When a periodically ordered alloy containing 1 Se_W per 16 W lattice sites in W (space group Im-3m, no. 229) (W15Se cell in Pm-3m, no net charge, uniaxial-stress tension in [100], other stress components zero) is calculated with r²SCAN, the volume change at 1% tensile strain is 0.4 %, the volume change at 2.5% tensile strain is 1.0 %, the volume change at 5% tensile strain is 1.9 %, the volume change at 7.5% tensile strain is 2.7 %, the volume change at 10% tensile strain is 3.5 % and the volume change at 12.5% tensile strain is 4.0 %.